DFT results

We ran Boltzmann equation in r2SCAN on Cu₂ZnGeTeS₃ (Cm) and found that its off-diagonal share of κ_lat at 300 K with the r2SCAN meta-GGA is 1.76 %, its ratio of maximum to minimum directional lattice thermal conductivity at 300 K from the Boltzmann transport equation with the r2SCAN functional is 1.25, its lattice thermal conductivity along the least conductive direction at 300 K (BTE, r2SCAN) is 5.88 W m-1 K-1, its r2SCAN average phonon linewidth-to-frequency ratio at 300 K is 2.8 % and its average lattice thermal conductivity at 300 K from the Boltzmann transport equation with r2SCAN is 6.52 W m-1 K-1.
We ran Boltzmann equation in r2SCAN on Li2EuSiSe4 (I-42m) and found that its off-diagonal share of κ_lat at 300 K with the r2SCAN meta-GGA is 4.86 % and its r2SCAN average phonon linewidth-to-frequency ratio at 300 K is 2.3 %.